Calculated properties

Calculations on TaAg3Te4 in P-43m with r²SCAN+rVV10 yield a net magnetization of 0.00 μB/atom.
Calculations on TiPb2O4 in Fmm2 with r²SCAN+rVV10 yield a net magnetization of 0.00 μB/atom.